rev-vdW-DF2 predicts that CH3CH(CH)OH adsorbed on Rh(111) (remark: some starts fell apart, so it may be short-lived) has a shortest adsorbate-to-substrate C–Rh bond distance of 2.04 angstrom, a shortest adsorbate-to-substrate O–Rh bond distance of 2.23 angstrom, a longest intra-adsorbate C-C bond length of 1.52 angstrom and a length of the C–O bond in the adsorbed state of 1.47 angstrom.